Computed values

r2SCAN meta-GGA gives BaAlSiH (space group P3m1) an E_form of -0.55 eV/atom.